compound & system & theory & remark & log10 of the uptake rate on TiSi2(001) over that on SiO2 (150 °C) \\
\hline
clean C54 TiSi2(001) versus amorphous SiO2 with 4.1 OH groups per nm² & initial uptake of tricarbonyl(trimethylenemethane)ruthenium after the inhibitor butanethiol (100 Pa; a full layer wherever it stays), precursor pressure of 10 Pa & transition-state theory on optB88-vdW//r²SCAN+rVV10 (no better than guessing on published processes) & r2SCAN+rVV10 missed its lab check on sticking probabilities; first steps on ideal surfaces, not a film's selectivity; one patch of a glass that a learned potential made; the reference surface relaxed to a lower form; the slab has a lower form; this approach missed its lab check on selectivity; uptake on TiSi2(001) is rough & -36.6 \\